Computed values

## Hg3W8Se16 in P-3m1
r2SCAN+rVV10 results
volumetric mass density: 9.04 g/cm3
decomposition energy (negative if stable): 33 meV per atom
energy of cohesion: 4.68 eV/atom

## Hf2ZrN4 in Fd-3m, #227
r2SCAN results
volumetric mass density: 8.97 g/cm3
decomposition energy (negative if stable): 18 meV per atom
energy of cohesion: 7.20 eV/atom

## FeNi8 in Cmmm
r2SCAN results
volumetric mass density: 9.08 g/cm3
decomposition energy (negative if stable): 2 meV per atom
energy of cohesion: 4.71 eV/atom
N(E_F): 0.90 per eV per atom

## Al2CrMoO6 in P-3m1, #164
r2SCAN+U results
volumetric mass density: 4.94 g/cm3
decomposition energy (negative if stable): 27 meV per atom

## bilayer Ruddlesden–Popper La3Ni2O7 in Cmcm, #63
r2SCAN+U results
volumetric mass density: 7.06 g/cm3
decomposition energy (negative if stable): 5 meV per atom
N(E_F): 0.12 per eV per atom

## Zn11SiSb9As in P1, #1
r2SCAN results
volumetric mass density: 6.22 g/cm3
decomposition energy (negative if stable): 49 meV per atom
energy of cohesion: 2.16 eV/atom

## CaCu2Ga in Pnma, #62
r2SCAN results
volumetric mass density: 5.60 g/cm3
decomposition energy (negative if stable): 34 meV per atom
energy of cohesion: 3.45 eV/atom
N(E_F): 0.29 per eV per atom

## K4Cd4W3MoTe8Cl12 in R3, #146
r2SCAN+rVV10 results
volumetric mass density: 5.10 g/cm3
decomposition energy (negative if stable): 64 meV per atom
energy of cohesion: 3.48 eV/atom

## RuO2H in P21, #4, no spin
r2SCAN results
volumetric mass density: 6.83 g/cm3
energy of cohesion: 4.58 eV/atom
N(E_F): 0.137 per eV per atom

## Mn4Si7 in P-4c2, #116
r2SCAN results
volumetric mass density: 5.39 g/cm3
decomposition energy (negative if stable): 18 meV per atom
energy of cohesion: 4.39 eV/atom
experimental value: density = 5.186 g/cm³ (tetragonal Mn4Si7 type)

## AcTiO3 in Pm-3m, #221
r2SCAN results
volumetric mass density: 8.40 g/cm3
decomposition energy (negative if stable): 5 meV per atom
energy of cohesion: 6.85 eV/atom
N(E_F): 0.35 per eV per atom

## MgCd2ZnO4 in Imma, #74
r2SCAN results
volumetric mass density: 6.98 g/cm3
decomposition energy (negative if stable): 77 meV per atom
energy of cohesion: 3.79 eV/atom

## TaReO6 in P1
r2SCAN+rVV10 results
volumetric mass density: 6.92 g/cm3
decomposition energy (negative if stable): 65 meV per atom
energy of cohesion: 6.41 eV/atom

## PdBe2 in Fd-3m, #227
PBEsol results
volumetric mass density: 6.99 g/cm3
decomposition energy (negative if stable): 54 meV per atom
N(E_F): 0.47 per eV per atom

## PtInAs in F-43m, #216
r2SCAN+rVV10 results
volumetric mass density: 10.52 g/cm3
decomposition energy (negative if stable): 255 meV per atom
energy of cohesion: 4.28 eV/atom
N(E_F): 0.37 per eV per atom

## ordered Cd0.75Zn0.25S in Pmn21, #31
r2SCAN+rVV10 results
volumetric mass density: 4.69 g/cm3
decomposition energy (negative if stable): 4 meV per atom
energy of cohesion: 3.08 eV/atom

## YTe2 in C2/m, #12
r2SCAN results
volumetric mass density: 5.38 g/cm3
decomposition energy (negative if stable): 53 meV per atom
energy of cohesion: 4.25 eV/atom

## Cu22OTe16 in Cm, #8
r2SCAN results
volumetric mass density: 7.22 g/cm3
decomposition energy (negative if stable): 50 meV per atom
energy of cohesion: 3.27 eV/atom
N(E_F): 0.42 per eV per atom

## La2MgZrS6 in P21/c
r2SCAN+rVV10 results
volumetric mass density: 4.31 g/cm3
decomposition energy (negative if stable): 26 meV per atom
energy of cohesion: 5.65 eV/atom

## PaCoGe in Pnma
r2SCAN results
volumetric mass density: 10.95 g/cm3
energy of cohesion: 5.55 eV/atom

## Cs8Pt in I4/m, #87
r2SCAN results
volumetric mass density: 2.47 g/cm3
decomposition energy (negative if stable): 65 meV per atom
energy of cohesion: 1.22 eV/atom
N(E_F): 0.81 per eV per atom

## Zr3Nb2Sb3 in P63/mcm
r2SCAN results
volumetric mass density: 8.07 g/cm3
energy of cohesion: 5.28 eV/atom
N(E_F): 0.691 per eV per atom

## Mn3GaO6 in Ia-3, #206
r2SCAN results
volumetric mass density: 5.34 g/cm3
decomposition energy (negative if stable): -7 meV per atom
energy of cohesion: 5.04 eV/atom

## CaCd2Sb2 in P-3m1
r2SCAN+rVV10 results
volumetric mass density: 5.94 g/cm3
decomposition energy (negative if stable): -56 meV per atom
energy of cohesion: 2.67 eV/atom

## YSb3Se6 in P21/m
r2SCAN results
volumetric mass density: 5.34 g/cm3
decomposition energy (negative if stable): 14 meV per atom
energy of cohesion: 3.44 eV/atom

## ordered SnSb0.5As1.5 in Imm2, #44
r2SCAN+rVV10 results
volumetric mass density: 6.74 g/cm3
energy of cohesion: 3.19 eV/atom
N(E_F): 0.447 per eV per atom

## Be2Si in Fm-3m, #225
r2SCAN results
volumetric mass density: 2.08 g/cm3
decomposition energy (negative if stable): 251 meV per atom
energy of cohesion: 3.84 eV/atom
N(E_F): 0.12 per eV per atom

## ordered Mg0.125Zn0.875Te in F-43m, #216
r2SCAN+rVV10 results
volumetric mass density: 5.42 g/cm3
decomposition energy (negative if stable): 11 meV per atom
energy of cohesion: 2.69 eV/atom

## BaBeTe2 in C2/c
r2SCAN results
volumetric mass density: 5.21 g/cm3
energy of cohesion: 3.76 eV/atom

## Sr3WO6 in Pnma, #62
r2SCAN+U results
volumetric mass density: 6.31 g/cm3
decomposition energy (negative if stable): -21 meV per atom

## Tl2PbZrSe4 in I-42m, #121
r2SCAN+rVV10 results
volumetric mass density: 7.11 g/cm3
decomposition energy (negative if stable): 118 meV per atom
energy of cohesion: 3.92 eV/atom

## HgMo3Se6 in C2/m
r2SCAN+rVV10 results
volumetric mass density: 7.09 g/cm3
decomposition energy (negative if stable): 26 meV per atom
energy of cohesion: 4.15 eV/atom